Task: estimate the PBEsol, with HSE06's band energies result for ordered W$_{0.5}$Mo$_{0.5}$S$_{2}$ (No. 187) (carriers: holes).
Answer: percentage of hole resistivity due to acoustic phonon scattering (rounded to the nearest 5%) 60 % and hole density-of-states effective mass (HSE06 bands) 0.68 m_e

Q: What does r2SCAN+D4 give for Sb4O5F2 (P21/c)?
A: The calculated E$_{g}$^dir is 3.64 eV.

Q: What does r2SCAN give for the (001) surface of Sr2AgCd2V3O12 (I41/acd) (remark: perhaps lowered by a distortion)?
A: The surface formation energy is 0.8 J/m².

Q: What does Boltzmann equation in PET-MAD, on a structure that the potential relaxed and DFT didn't give for LaAsS (No. 62) (temperature: 300)?
A: The wave-like tunneling fraction of κ$_{L}$ at 300 K from the Boltzmann transport equation with a machine learning potential is 4.38 %, the fraction of the scattering of heat-carrying phonons arising from four-phonon (4ph) processes at 300 K in a Boltzmann transport calculation with a machine learning interatomic potential (MLIP) is 5.9 %, the MFP below which phonons contribute 50% of κ$_{lat}$ at 300 K (ML potential, BTE) is 17.9 nm, the a-axis lattice thermal conductivity at 300 K (BTE, machine-learned potential) is 4.06 W m-1 K-1, the lattice thermal conductivity along the b axis at 300 K from the Boltzmann transport equation with a machine-learning potential is 4.58 W m-1 K-1 and the κ$_{L}$,c(300 K) from MLIP + phonon BTE is 2.35 W m-1 K-1.

Task: estimate the r2SCAN result for Ca3Cu2Zn2Sb4 (P-3m1).
Answer: D$_{calc}$ 5.37 g/cm3, ΔE vs. competing phases -2 meV/atom and cohesive energy (E$_{coh}$) 3.16 eV per atom

Task: estimate the r2SCAN result for Nb$_{5}$C$_{4}$O (No. 166).
Answer: bulk modulus 274 GPa

Q: What does r2SCAN give for ZrTiS$_{3}$ (No. 12)?
A: The maximum magnetic moment on an individual atom is 0.60 μ_B, the J$_{s}$ is 0.00 T, the magnitude of the spin polarization at the Fermi level is 0.00 % and the energy gain of the FM state over the most stable alternative spin configuration is -6.9 meV per magnetic atom.

Task: estimate the r2SCAN result for BaSb2Te6Se4 (C2221) (no spin).
Answer: enthalpy of formation -0.3 eV per atom

Q: What does HSE06 give for HgW$_{6}$O$_{18}$ (No. 168)?
A: The enthalpy of formation is -2.0 eV per atom.

Task: estimate the r2SCAN+rVV10 result for GaAl$_{2}$Si$_{2}$As$_{3}$ (No. 160).
Answer: calculated band-gap energy 1.2 eV

Task: estimate the r2SCAN result for KHf$_{2}$Pt$_{2}$BiSb$_{2}$ (No. 156) (remark: with spin-orbit coupling).
Answer: ΔE vs. competing phases 55 meV/atom

Task: estimate the r2SCAN result for HgBe$_{4}$Te$_{4}$Se (No. 160).
Answer: shear modulus 34 GPa and tensile modulus 85 GPa